First-principles data

[r²SCAN] NaPdSn2F11 [C2/m]: site magnetic moment (max.) = 1.45 μ_B, saturation magnetization = 0.00 T, ferromagnetic stabilization energy relative to the lowest competing magnetic order = -12 meV per magnetic atom
[r2SCAN+rVV10] monoclinic Ni2VO4 [P2/m, monoclinic]: site magnetic moment (max.) = 1.65 μ_B, saturation magnetization = 0.86 T, ferromagnetic stabilization energy relative to the lowest competing magnetic order = 6 meV per magnetic atom
[r2SCAN+U] rhombohedral LiMn2AlO6 [R3, rhombohedral]: site magnetic moment (max.) = 2.61 μ_B, saturation magnetization = 0.78 T, ferromagnetic stabilization energy relative to the lowest competing magnetic order = 2 meV per magnetic atom
[r²SCAN] hexagonal Zr3Ti2Al3 [P63/mcm, hexagonal]: site magnetic moment (max.) = 0.59 μ_B, saturation magnetization = 0.00 T, abs((N_↑ − N_↓)/(N_↑ + N_↓)) at E_F = 0.0 %, ferromagnetic stabilization energy relative to the lowest competing magnetic order = -4.8 meV per magnetic atom
[r2SCAN+U] LiNiO2 [I41/amd]: site magnetic moment (max.) = 1.19 μ_B, saturation magnetization = 0.35 T, abs((N_↑ − N_↓)/(N_↑ + N_↓)) at E_F = 100 %, ferromagnetic stabilization energy relative to the lowest competing magnetic order = 14 meV per magnetic atom
[r²SCAN] triclinic GdTeI6 [P1, triclinic]: site magnetic moment (max.) = 7.00 μ_B, saturation magnetization = 0.00 T, ferromagnetic stabilization energy relative to the lowest competing magnetic order = -4 meV per magnetic atom
[GGA-PBE] tetragonal SrGd2Mg2 [I4/mmm, tetragonal]: site magnetic moment (max.) = 7.19 μ_B, saturation magnetization = 0.00 T, abs((N_↑ − N_↓)/(N_↑ + N_↓)) at E_F = 0.0 %, ferromagnetic stabilization energy relative to the lowest competing magnetic order = -28 meV per magnetic atom
[r²SCAN] cubic Co2NiSi [F-43m, cubic]: site magnetic moment (max.) = 1.66 μ_B, saturation magnetization = 0.96 T, abs((N_↑ − N_↓)/(N_↑ + N_↓)) at E_F = 25 %, ferromagnetic stabilization energy relative to the lowest competing magnetic order = 41 meV per magnetic atom